{"formula": "NOF3", "sg": "R3m", "case": "(10-10) surface", "xc": "r2SCAN+rVV10", "surface energy σ [J/m2]": 0.07}
{"formula": "Sr₂PtSb₂", "sg": "Cmc2₁", "case": "(021)-oriented surface", "xc": "r²SCAN", "remark": "may be polar", "surface energy σ [J/m2]": 0.76}
{"formula": "Tl₂In₁₀SnGe₂Te₁₉", "sg": "C2", "xc": "r2SCAN+rVV10", "total magnetic moment per atom [μ_B/atom]": 0.00}
{"formula": "Nd7Th", "sg": "Fm-3m", "xc": "r2SCAN+rVV10", "remark": "4f moments left out", "total magnetic moment per atom [μ_B/atom]": 0.00}
{"formula": "chalcopyrite MgSnAs2", "sg": "I-42d", "xc": "r2SCAN+rVV10", "phononic thermal conductivity κph parallel to the crystallographic a axis at 300 K from the BTE at the r2SCAN level [W/m·K]": 12.90, "r2SCAN lattice thermal conductivity κL in the b direction at 300 K from the phonon Boltzmann equation [W/m·K]": 12.90, "lattice thermal conductivity along the c axis at 300 K (BTE, r2SCAN) [W/m·K]": 13.43, "r2SCAN BTE mean free path Λ50 at 50% thermal conductivity accumulation at 300 K [nm]": 281.9, "κL (avg., isotopically pure, 300 K, r2SCAN-BTE) [W/m·K]": 13.33, "proportion of heat-carrying phonon scattering due to four-phonon interactions in an r2SCAN BTE calculation at 300 K [%]": 10.7}
{"formula": "ZnSnO₂", "sg": "Pca2₁", "case": "wavelength: 589", "xc": "HSE", "index of refraction at λ = 589 nm (HSE06)": 2.20, "Δn at 589 nm (HSE06 bands)": 0.006}
{"formula": "CdBrCl", "sg": "R3m", "case": "temperature: 300", "xc": "r2SCAN+rVV10", "lattice thermal conductivity along the c axis at 300 K (BTE, r2SCAN) [W/m·K]": 0.81}
{"formula": "lanthanum dititanate (La₂Ti₂O₇)", "sg": "P2₁", "experimental value": "band gap 3.8 eV (monoclinic perovskite)", "xc": "r2SCAN+U", "calculated direct band gap [eV]": 3.45}
{"formula": "K₃WN₃", "sg": "Cmcm", "xc": "r²SCAN", "total magnetic moment per atom [μ_B/atom]": 0.00}
{"formula": "AgCuHgZnBr₆", "sg": "C2", "xc": "r2SCAN+rVV10", "average volume per atom [Å³/atom]": 27.2}
{"formula": "Sc₅Se₄S₂", "sg": "C2/m", "xc": "r²SCAN", "spectral width of the transparent region above the lowest plasmon frequency [eV]": 0.00, "spectral bandwidth of optical hyperbolicity [eV]": 0.00, "chroma C*": 20, "lightness L*": 41, "redness (a*)": 8, "b* value": -18}
{"formula": "Ti₂Nb₂O₉", "sg": "Cmcm", "xc": "r²SCAN", "formation energy [eV atom⁻¹]": -3.05}
{"formula": "InGa2N3", "sg": "P61", "xc": "G0W0@r2SCAN (with r2SCAN's spin-orbit coupling added)", "smallest direct bandgap in single-shot GW (G₀W₀) with spin–orbit effects [eV]": 2.18, "calculated minimum direct gap minus fundamental gap from G0W0 with spin-orbit coupling [eV]": 0.00}
{"formula": "CaGe₃Se₄", "sg": "Cm", "xc": "B3LYP", "calculated direct band gap [eV]": 1.99, "ρ_calc [g/cm^3]": 4.31}
{"formula": "ordered Ta₀.₂Nb₀.₈C", "sg": "I4/m", "xc": "r²SCAN", "bulk modulus B [GPa]": 318}
{"formula": "TlYHgTe₃", "sg": "Cmcm", "xc": "r²SCAN", "total magnetic moment per atom [μ_B/atom]": 0.00}